First-principles data

When GeClF3 (#160) is calculated with r2SCAN+rVV10, the largest principal effective mass of holes is 19.35 m_0, the separation ΔE between the top valence band and the next lower band at the hole band edge is 0.03 eV, the minimum energy separation to the next conduction band for states near the CBM is 4.66 eV and the smallest separation ΔE_min to the next band for near-edge hole states is 0.00 eV.